TiIr2Ga [P4/mmm, no. 123], neutral Ti-on-Ir antisite defect (Ti_Ir), 32-atom cell
functional: PBEsol
DOS within ~0.4 eV of E_F: 0.527 states/eV per atom

MgSc4Ir2Cu [R-3m], neutral Sc vacancy (next to 1 Cu, 4 Ir, 3 Mg and 6 Sc), 32-atom cell
functional: r2SCAN
DOS within ~0.4 eV of E_F: 0.636 states/eV per atom

Ti6Al2P [P-62m], neutral Al-on-Ti antisite (14-fold site), 54-atom cell
functional: mBEEF
DOS within ~0.4 eV of E_F: 0.831 states/eV per atom

Ba2Ir3AgSn4 [C222], Al substituting for Sn (site 1 of 3), 1 in 12
functional: PBEsol
ΔE_sub: 0.0 eV

FePd6Al [P4/mmm], neutral Al-on-Fe antisite, 32-atom cell, from the pure elements
functional: SCAN+rVV10
remark: doubtful: it includes the strain energy of another functional's geometry
energy of formation: -1.9 eV

GeSiCSn [Pm, no. 6], neutral Ge vacancy (V_Ge) (next to 1 Si and 3 Sn), 32-atom cell
functional: HSEsol
DOS within ~0.4 eV of E_F: 0.080 states/eV per atom

Ta3Mn3Co3Al2Ga [Imm2, no. 44]
functional: r2SCAN
incompressibility: 230 GPa

Zr5Sn3Si [P63/mcm, no. 193], substitutional In on the Sn site (In_Sn), 1 in 12
functional: PBEsol
ΔE_sub: 0.9 eV

LaRuIn4 [Pmma, no. 51]
functional: HSE06
calculated energy band gap: 0.0 eV

Ca2Cr3O8 [C2/m, no. 12]
functional: HSE06
remark: doubtful: it includes the strain energy of another functional's geometry
ΔH_f: -2.3 eV/atom

BaAgBiTe3 [P21/m, no. 11], (010) face, 9.0 Å film
functional: HSE06
electron affinity χ: 3.4 eV

K2TlPO4 [I-42m]
functional: MS0
electron band mass: 1.03 mₑ

KTlS3 [Cc, no. 9], substitutional N on the S site (N_S) (next to 2 S), 1 in 18
functional: vdW-DF2
net spin magnetic moment per cell: 1 μ_B
maximum site-projected spin moment: 0.471 μ_B

Sc3As2Te [I4/mmm, no. 139]
functional: BEEF-vdW
DOS within ~0.4 eV of E_F: 0.386 states/eV per atom

Ag8In2Sn [C2/m, no. 12]
functional: LDA
DOS within ~0.4 eV of E_F: 0.285 states/eV per atom

Mg3Ni5O8 [R-3m, no. 166], substitutional Pd on the Ni site (Pd_Ni) (site 1 of 3), 1 in 10
functional: HSE06
remark: not the ground state
calculated max. energy gap near E_F: 3.008 eV
calculated E_LUMO − E_HOMO: 3.008 eV
net spin magnetic moment per cell: 16 μ_B
maximum site-projected spin moment: 1.751 μ_B

MgLa2Al7 [P-4m2, no. 115], substitutional Ga on the Al site (Ga_Al) (site 1 of 5), 1 in 28
functional: optB88-vdW
remark: doubtful: it includes the strain energy of another functional's geometry
ΔE_sub: 0.0 eV

SrPdIn [P-6m2, no. 187], neutral Sr vacancy (V_Sr), 36-atom cell
functional: BEEF-vdW
DOS within ~0.4 eV of E_F: 0.617 states/eV per atom

Co4PdNi [P-6m2, no. 187]
functional: BEEF-vdW
calculated energy band gap: 0.0 eV

CsRhSe2 [P-3m1, no. 164]
functional: r2SCAN
V/N: 26 Å³ per atom

CsHgBrI2 [P21/m, no. 11]
functional: LDA
remark: doubtful
directionally averaged hole effective mass (harmonic mean): 1.862 mₑ

chalcopyrite CuAlTe2, substitutional Mo on the Al site (Mo_Al), 1 in 8
functional: r2SCAN
a-axis lattice constant: 6.038 Å
c lattice constant: 12.03 Å
average nearest-neighbor distance at the 4-coordinate dopant site: 2.645 Å
relative change in volume per atom: 0.085 %

Sr2Au4CuSi3 [P-4m2, no. 115]
functional: r2SCAN
a-axis lattice constant: 4.433 Å
c lattice constant: 10.11 Å

Li2FeSiO4 [Pmn21, no. 31], substitutional Sb on the Fe site (Sb_Fe), 1 in 4
functional: HSE06
remark: doubtful
calculated max. energy gap near E_F: 2.666 eV